{"compound": "sphalerite-structure GaN:(Mg,Hf) with 12.5 at.% Mg and 12.5 at.% Hf relative to all cations", "system": "no applied stress, one SQS realization with cell contents Ga36Mg6Hf6N48", "method": "r²SCAN+rVV10", "remark": "not checked against measurements", "lattice parameter a [Å]": 4.570}
{"compound": "MgO(100) from a bare start, with 5.7 O per nm² substituted, each by 2 Br", "system": "removal of one surface atom as MgBr2(g), surface unit cell of 1.41 nm²", "method": "r²SCAN+rVV10", "remark": "not checked against measurements; a rebuilt layer, which a real surface needn't reach; an upper bound", "removal energy at the easiest site found, with any ligands taken from the surface [eV]": 2.50}
{"compound": "C2H5(a) → CH3(a) + CH2(a) on the nickel (111) surface", "method": "rev-vdW-DF2", "remark": "this method missed its lab check", "activation energy (E_a) relative to the adsorbed reactant state [eV]": 0.95}
{"compound": "isolated Ge⁰–Ag⁰ atom pair", "system": "lowest state identified, spin-unrestricted SCF", "method": "scalar-relativistic r²SCAN", "net unpaired electron count at an internuclear distance of 1.3 Å": 3, "net unpaired electron count at an internuclear distance of 1.4 Å": 3, "net unpaired electron count at an internuclear distance of 1.5 Å": 3, "net unpaired electron count at an internuclear distance of 1.6 Å": 1, "net unpaired electron count at an internuclear distance of 1.8 Å": 1, "net unpaired electron count at an internuclear distance of 2 Å": 1}